Simulation summary

Crystal  Symmetry  System  Theory  Remark  Result
ZrSi2  P21/m  -  hybrid DFT (HSE06)  -  mean density of states in a window of roughly ±0.4 eV centred on EF 0.233 states/eV per atom
Rh6CuNiAl4  I4/mmm  -1.5% biaxial strain in the (100) plane  DFT-PBEsol  -  mean density of states in a window of roughly ±0.4 eV centred on EF 0.694 states/eV per atom; degree of spin polarisation around EF -25.05 %; highest spin moment of any atom 0.882 μB; E_strain 7.890 meV per atom; mean in-plane stress (negative in compression) -6.721 GPa
CsBiN  C2/m  -  revTPSS  -  mean density of states in a window of roughly ±0.4 eV centred on EF 0.617 states/eV per atom
Ga5AlP4Bi2  Pmm2  at the lattice parameters of Ga5AlP4Sb2  DFT-PBEsol  -  mean density of states in a window of roughly ±0.4 eV centred on EF 0.066 states/eV per atom
Au3SbSe4  I-42m  -  DFT-PBEsol  -  mean density of states in a window of roughly ±0.4 eV centred on EF 0.462 states/eV per atom; arithmetic mean of the Voigt and Reuss shear moduli 11.05 GPa; Hill-averaged Young's modulus 31.44 GPa; C11 76.99 GPa; C12 63.76 GPa; C13 63.41 GPa
SrPtZnSi2  F222  -  vdW-DF  -  mean density of states in a window of roughly ±0.4 eV centred on EF 0.361 states/eV per atom
Ni3Au3Pd2  C222  -  hybrid DFT (HSE06)  -  mean density of states in a window of roughly ±0.4 eV centred on EF 0.253 states/eV per atom; degree of spin polarisation around EF -8.39 %; frequency of the highest optical mode at Γ in the computed cell 199.3 cm^-1; highest spin moment of any atom 1.031 μB
Ti  P6/mmm  -  DFT (LDA)  -  mean density of states in a window of roughly ±0.4 eV centred on EF 1.127 states/eV per atom
HfPt5  P2/m  -  r²SCAN+rVV10  -  mean density of states in a window of roughly ±0.4 eV centred on EF 0.704 states/eV per atom
CaAuP  Amm2  -  DFT-PBEsol  -  mean density of states in a window of roughly ±0.4 eV centred on EF 0.254 states/eV per atom; frequency of the highest optical mode at Γ in the computed cell 347.4 cm^-1
rock-salt SnP  Fm-3m  -  HLE17  doubtful  mean density of states in a window of roughly ±0.4 eV centred on EF 0.371 states/eV per atom
Cu2GeSeTe2  Cm  -  OFR2  -  mean density of states in a window of roughly ±0.4 eV centred on EF 0.293 states/eV per atom
ZrW2AlC2  P63/mmc  -  hybrid DFT (HSE06)  -  mean density of states in a window of roughly ±0.4 eV centred on EF 0.370 states/eV per atom
Cs2PdCuCl6  I4/mmm  -  hybrid DFT (HSE06)  -  mean density of states in a window of roughly ±0.4 eV centred on EF 0.228 states/eV per atom
BaO4  C2/c  -  DFT (LDA)  -  mean density of states in a window of roughly ±0.4 eV centred on EF 0.998 states/eV per atom
La4SeO3  Pm-3m  -  DFT (LDA)  -  mean density of states in a window of roughly ±0.4 eV centred on EF 0.499 states/eV per atom; arithmetic mean of the Voigt and Reuss shear moduli 60.88 GPa; Hill-averaged Young's modulus 155.7 GPa; frequency of the highest optical mode at Γ in the computed cell 325.1 cm^-1; E_mix (ref. LaSe and LaO, both Fm-3m) 371.6 meV per atom; ν_VRH 0.279
Sc6N3S2O  C2/m  -  DFT (LDA)  -  mean density of states in a window of roughly ±0.4 eV centred on EF 0.306 states/eV per atom
Mg2PtRhCu4  I4/mmm  -  DFT (r2SCAN)  -  mean density of states in a window of roughly ±0.4 eV centred on EF 0.323 states/eV per atom; frequency of the highest optical mode at Γ in the computed cell 332.9 cm^-1; E_mix (ref. MgRhCu2 and MgPtCu2, both P4/mmm) -0.973 meV per atom
La2Co5NiCu4  Cmmm  -  DFT-PBEsol  -  mean density of states in a window of roughly ±0.4 eV centred on EF 0.976 states/eV per atom; degree of spin polarisation around EF -52.78 %; highest spin moment of any atom 1.340 μB; E_mix (ref. LaNi3Cu2 and LaCo3Cu2, both P6/mmm) 12.50 meV per atom
Si3C  P3m1  pressurized to 6 GPa  GFN1-xTB (tight binding)  -  mean density of states in a window of roughly ±0.4 eV centred on EF 0.264 states/eV per atom
TaHf2AlB8  P6/mmm  -  HISS+SOC  -  mean density of states in a window of roughly ±0.4 eV centred on EF 0.128 states/eV per atom
Ta2Ni  Fmmm  -  DFT (r2SCAN)  -  mean density of states in a window of roughly ±0.4 eV centred on EF 0.871 states/eV per atom
Y2Sc2As3S  Cmmm  -  DFT (LDA)  -  mean density of states in a window of roughly ±0.4 eV centred on EF 0.277 states/eV per atom
WSnO4  Cmmm  -  optB88-vdW  -  mean density of states in a window of roughly ±0.4 eV centred on EF 0.487 states/eV per atom